PBE gives PtHg2GaPb2 (space group R-3m, rhombohedral) a unit cell dimension a of 4.727 Å and a lattice constant c of 24.52 Å.
In the lab, Si3N4 (P31c) shows a = 7.76, c = 5.64 Å (α, powder, X-ray and electron diffraction). r2SCAN predicts that α-trisilicon tetranitride (space group P31c, trigonal) has a unit cell dimension a of 7.751 Å and a lattice constant c of 5.618 Å.
r2SCAN gives N substituting for O (6-fold site) in La2CuO4 (space group Cmce) (12.5% N) a unit cell dimension a of 5.330 Å, a b-axis lattice constant of 13.21 Å, a lattice constant c of 5.328 Å, a doped-site bond distance d_avg, averaged over the 2 nearest neighbours of 1.864 Å and a relative variation of the volume per atom of -1.586 %.
PBE gives a Ni-for-Zn substitution (Ni(Zn)) in MgZnO2 (space group Pmn21, orthorhombic) (1-in-8 replacement) a unit cell dimension a of 3.290 Å, a b-axis lattice constant of 5.705 Å, a lattice constant c of 5.218 Å, a doped-site bond distance d_avg, averaged over the 4 nearest neighbours of 1.999 Å and a relative variation of the volume per atom of -0.277 %.
r2SCAN predicts that an As-for-Si substitution (As(Si)) in TiGeSi (space group F222, orthorhombic) (1-in-12 replacement) has a unit cell dimension a of 4.911 Å, a b-axis lattice constant of 8.449 Å, a lattice constant c of 8.654 Å, a doped-site bond distance d_avg, averaged over the 10 nearest neighbours of 2.759 Å and a relative variation of the volume per atom of 0.509 %.
PBE gives a Ga-for-Ge substitution (Ga(Ge)) in SiGeO4 (space group Pnc2, orthorhombic) (1-in-4 replacement) a unit cell dimension a of 4.730 Å, a b-axis lattice constant of 4.242 Å, a lattice constant c of 5.269 Å, a doped-site bond distance d_avg, averaged over the 6 nearest neighbours of 1.969 Å and a relative variation of the volume per atom of 1.348 %.
PBEsol gives a Ru-for-Co substitution (Ru(Co)) in MnCoB4 (space group Pmm2, orthorhombic) (1-in-4 replacement) a unit cell dimension a of 2.798 Å, a b-axis lattice constant of 4.393 Å, a lattice constant c of 3.791 Å, a doped-site bond distance d_avg, averaged over the 8 nearest neighbours of 2.143 Å and a relative variation of the volume per atom of 2.151 %.
r2SCAN gives a Ga-for-Zn substitution (Ga(Zn)) in CuZnO2 (space group P3m1, trigonal) (25% Ga-doped) a unit cell dimension a of 3.207 Å, a lattice constant c of 5.257 Å, a doped-site bond distance d_avg, averaged over the 4 nearest neighbours of 1.873 Å and a relative variation of the volume per atom of 0.883 %.
PBE gives SiTiN2 (space group R-3m, rhombohedral) a unit cell dimension a of 2.779 Å, a lattice constant c of 15.55 Å, a density of 4.978 g/cm^3, a ⟨dNN⟩ of 1.990 Å and a smallest interatomic separation of 1.907 Å.
PBE predicts that a Ta-for-Ti substitution (Ta(Ti)) (site 3 of 3) in Ti3NiSi4 (space group Pmc21, orthorhombic) (16.7% Ta-doped) has a unit cell dimension a of 3.663 Å, a b-axis lattice constant of 9.622 Å, a lattice constant c of 6.543 Å, a doped-site bond distance d_avg, averaged over the 7 nearest neighbours of 2.669 Å and a relative variation of the volume per atom of 0.306 %.
PBE+D3(BJ) predicts that SnZnSe2 (space group R3m, rhombohedral) has a unit cell dimension a of 3.985 Å, a lattice constant c of 23.46 Å, a density of 5.282 g/cm^3, a ⟨dNN⟩ of 2.564 Å and an average spacing between neighboring layers of 7.821 Å.
PBEsol gives a Sb-for-Te substitution (Sb(Te)) in Pb3Se2Te (space group P-3m1, trigonal) (-1.5% biaxial strain in the (0001) plane (cubic {111}), 1 in 4 substituted) a unit cell dimension a of 4.324 Å, a lattice constant c of 10.91 Å, a doped-site bond distance d_avg, averaged over the 6 nearest neighbours of 3.116 Å and a relative variation of the volume per atom of -0.463 %.
PBE+D3(BJ) predicts that W3MoTe8 (space group Pm, monoclinic) has a unit cell dimension a of 6.273 Å, a b-axis lattice constant of 3.485 Å, a lattice constant c of 13.54 Å, a density of 9.359 g/cm^3, a ⟨dNN⟩ of 2.743 Å and a β (conventional cell) of 91.45 degrees.
PBEsol gives an Ag-for-Li substitution (Ag(Li)) in LiPt3CdZn3 (space group P-4m2, tetragonal) (1-in-4 replacement) a unit cell dimension a of 3.810 Å, a lattice constant c of 8.109 Å, a doped-site bond distance d_avg, averaged over the 12 nearest neighbours of 2.751 Å and a relative variation of the volume per atom of 1.203 %.
PBE predicts that Al substituting for Sn (4-fold site) in Sn3N4 (space group I41/amd) (1 in 12) has a unit cell dimension a of 6.411 Å, a lattice constant c of 9.095 Å, a doped-site bond distance d_avg, averaged over the 4 nearest neighbours of 1.996 Å and a relative variation of the volume per atom of -2.081 %.
r2SCAN predicts that TaWMo (space group I4mm, tetragonal) has a unit cell dimension a of 3.193 Å and a lattice constant c of 9.646 Å.